Formula & Space group & System & Functional & Remark & Energy of substitution [eV] \\
\hline
Ti5Co2 & P-1 & Sc substituting for Ti (12-fold site), 1 in 20 & LDA & doubtful: it includes the strain energy of another functional's geometry & 0.32 \\
MgLa2InN & P4/mmm & Fe substituting for Mg, 1 in 6 & SevenNet-l3i5 (machine-learned potential) & - & 1.22 \\
Au$_3$Pt & P$\bar{6}$m2 & Co replacing Pt (Co$_{\mathrm{Pt}}$), 1 of 9 replaced & r²SCAN & doubtful: the run may have ended in a false, metastable or unconverged electronic or spin state & 0.47 \\
Ir$_7$Nb & Fm$\bar{3}$m & Ag replacing Ir (Ag$_{\mathrm{Ir}}$) (next to 12 Ir), 1 of 28 replaced & r2SCAN-L & doubtful: it includes the strain energy of another functional's geometry & 1.03 \\
rock-salt SnTe & Fm$\bar{3}$m & Tl replacing Sn (Tl$_{\mathrm{Sn}}$), 1 of 16 replaced & N12 & doubtful: it includes the strain energy of another functional's geometry & 0.25 \\
Zr$_5$Ge$_3$N & P6$_3$/mcm & P replacing N (P$_{\mathrm{N}}$), 1 of 4 replaced & HSE06 & - & 1.25 \\
Nb$_5$Se$_4$ & I4/m & Pt replacing Nb (Pt$_{\mathrm{Nb}}$) (7-fold site), 1 of 15 replaced & HSE06 & - & 1.32 \\
Zn$_3$BeS$_4$ & P$\bar{4}$3m & Ga replacing Zn (Ga$_{\mathrm{Zn}}$), 1 of 12 replaced & HSE06 & doubtful: it includes the strain energy of another functional's geometry & 2.07 \\
Mo$_3$TiSe$_7$Te & P1 & Cl replacing Se (Cl$_{\mathrm{Se}}$) (site 3 of 7), 1 of 14 replaced & vdW-DF-cx & doubtful: it includes the strain energy of another functional's geometry & -0.40 \\
Cd3SSeTe & P63mc & P substituting for S, 1 in 6 & r²SCAN & - & 2.11 \\
Al$_4$Cu$_3$Pt$_2$ & P2/m & Zn replacing Cu (Zn$_{\mathrm{Cu}}$) (next to 5 Al, 2 Cu and 3 Pt), 1 of 12 replaced & PBEsol & - & 0.26 \\
AgLaCa$_2$F$_8$ & I4/mmm & Y replacing Ca (Y$_{\mathrm{Ca}}$), 1 of 4 replaced & r²SCAN & - & 1.00 \\